Simulation summary

Task: estimate the RPBE result for the (001) La₂Ir₂In surface [P4/mbm].
Answer: adsorption energy of N by RPBE -0.06 eV

Q: What does RPBE give for the (001) Mo₅As₄ surface [I4/m] (slab: large)?
A: The adsorption energy of N by RPBE is -2.29 eV, the adsorption energy of O by RPBE is -1.70 eV and the adsorption energy of N less that of O by RPBE is -0.59 eV.

Task: estimate the RPBE result for the (110) surface of MnRuIrSn [F-43m].
Answer: adsorption energy of N by RPBE -0.21 eV, adsorption energy of O by RPBE 0.23 eV and adsorption energy of N less that of O by RPBE -0.44 eV

Q: What does RPBE give for the (011) LaNi₂Zn₃ surface [Amm2]?
A: The adsorption energy of N by RPBE is -1.14 eV.

Q: What does RPBE give for the (112̄1) NdNiIn surface [P6̄2m]?
A: The adsorption energy of N by RPBE is -0.67 eV.

Q: What does RPBE give for the (100) CaLuTl₂ surface [P4/mmm]?
A: The adsorption energy of N by RPBE is -1.15 eV.

Task: estimate the RPBE result for the (100) spinel ZnV₂O₄ surface.
Answer: adsorption energy of N by RPBE 0.55 eV

Q: What does RPBE give for La₄Ga₂O [I4/mmm] (remark: −1.46 eV on another face)?
A: The adsorption energy of N by RPBE is -1.93 eV.

Task: estimate the RPBE result for the (210) surface of Mo2P [Pnma].
Answer: adsorption energy of N by RPBE -1.61 eV

Task: estimate the RPBE result for the (110) CaGdTl₂ surface [P4/mmm] (remark: relaxed again to a volume 8% larger than its try's).
Answer: adsorption energy of N by RPBE -0.53 eV

Q: What does RPBE give for the (001) Ca₂Y₄NiGaGe₄ surface [P2₁/m]?
A: The adsorption energy of N by RPBE is -1.22 eV.

Q: What does RPBE give for the (011) Co₂Ir₅Ge surface [Amm2] (slab: large)?
A: The adsorption energy of N by RPBE is -0.04 eV, the adsorption energy of O by RPBE is 0.70 eV and the adsorption energy of N less that of O by RPBE is -0.75 eV.